Computed values

KRh2SbAs (space group I4mm, tetragonal) was studied in r²SCAN, where its mean atoms-in-molecules (AIM) basin volume for K equals 21.2 Å3, its mean atoms-in-molecules (AIM) basin volume for Rh equals 19.5 Å3, its mean atoms-in-molecules (AIM) basin volume for Sb equals 32.0 Å3 and its mean atoms-in-molecules (AIM) basin volume for As equals 24.7 Å3. Within r²SCAN, Ta5GaP2 (space group I4/mcm, tetragonal) is found to have a mean atoms-in-molecules (AIM) basin volume for Ta of 15.2 Å3, a mean atoms-in-molecules (AIM) basin volume for Ga of 17.3 Å3 and a mean atoms-in-molecules (AIM) basin volume for P of 16.0 Å3. CaMg5Cl12 (space group C2/m, monoclinic) was studied in r2SCAN+rVV10, where its mean atoms-in-molecules (AIM) basin volume for Ca equals 12.5 Å3, its mean atoms-in-molecules (AIM) basin volume for Mg equals 5.5 Å3 and its mean atoms-in-molecules (AIM) basin volume for Cl equals 31.0 Å3. C14H8I2N4 (space group P21/c, monoclinic) was studied in r2SCAN+rVV10, where its mean atoms-in-molecules (AIM) basin volume for C equals 11.3 Å3, its mean atoms-in-molecules (AIM) basin volume for H equals 6.3 Å3, its mean atoms-in-molecules (AIM) basin volume for N equals 19.7 Å3 and its mean atoms-in-molecules (AIM) basin volume for I equals 41.9 Å3.